Computed values

Within hybrid DFT (HSE06), LiBeSb (P4/nmm) is found to have an a of 4.037 angstrom, a length of lattice vector c of 6.565 angstrom, a D_calc of 4.275 g/cm3, a mean NN distance of 2.639 angstrom and an average distance between Li and its 9 nearest neighbours of 2.940 angstrom.